cadmium silicon diphosphide (#29), (110) surface plane; r2SCAN+rVV10; surface energy per unit area 0.90 J m⁻²